| Formula | Symmetry | Method | Result |
|---|---|---|---|
| NiPd12Zn3 | P4/mmm | DFT (r2SCAN) | Ni magnetic moment 1.01 Bohr magnetons |
| LiIn5Cl6 | C2/m | r2SCAN+rVV10 | energy above hull (E_hull) 52 meV atom⁻¹; cohesive energy 3.04 eV atom⁻¹; mass density 4.13 g/cm^3 |
| MgNi8 | I4/mmm | DFT (r2SCAN) | Ni 3d PDOS per atom integrated over occupied states 8.9; Ni 3d-band center vs. E_F (occupied states) -2.14 eV |
| Cs2NpBr6 | Fm-3m | r2SCAN+U | maximum sphere-projected spin moment 2.98 Bohr magnetons |